Computed values

amorphous SiO2 with 4.1 OH per nm², reaction O-[C4H12NSi]* + Hf(NO3)4 → O-Hf(NO3)3* + [C4H12NSi]NO3 at a full inhibitor layer of bis(dimethylamino)dimethylsilane (bound by SiMe2(NMe2)2 + H* → SiC4H12N* + C2H7N; 2.1 per nm²), 1.45 nm² cell; optB88-vdW//r2SCAN+rVV10 (remark: not checked against measurements; one patch of a glass that a learned potential made; the slab has a lower form); ETS − E(separated reactants) 1.53 eV; barrier height measured from the adsorbed state 2.28 eV; energy of the adsorbed products relative to the separated reactants -0.01 eV; reaction energy from the separated reactants to the separated products 0.47 eV
non-crystalline InGaZnO4 formed by cooling at 270 kelvin per picosecond, O atom (neighbours Ga at 1.86 Å (which has 4 O), In at 2.15 Å (6 O), In at 2.35 Å (6 O), In at 2.45 Å (6 O)), no defects, quench #1, broadening = 1 eV, energy calibrated to expt. ZnO peak; r2SCAN with a full core hole (remark: not checked against measurements; a learned potential made the glass); O K-edge XAS peak cross-section (1st of 5 peaks) 1.29 Mb; O K-edge XANES peak height (absolute cross section, 2nd of 5 peaks) 0.76 Mb; O K-edge XANES peak cross-section (peak 3 of 5) 0.65 Mb; peak absorption cross section σ_peak at the oxygen K edge (4th peak out of 5) 0.45 Mb; peak absorption cross section σ_peak at the oxygen K edge (5th peak out of 5) 0.45 Mb